{"formula": "O vacancy near the monoclinic-HfO2(001)/amorphous-SiO2 interface", "case": "6.2 Å into the amorphous SiO2 from interface 1", "xc": "HISS", "remark": "one site in one model; a metastable level in HSE06; the same calculation in HSE06 missed its lab check", "transition level above valence band of monoclinic HfO2 (+1/0) [eV]": 1.70}